Computed values

With r2SCAN, we obtain for rhombohedral Ba<sub>6</sub>Tc<sub>2</sub>ON<sub>6</sub> [No. 148] a net spin moment of 0.13 Bohr magnetons per atom.

Calculations on rhombohedral Fe<sub>2</sub>Bi<sub>3</sub> [No. 167] with r2SCAN yield a net spin moment of 0.00 Bohr magnetons per atom.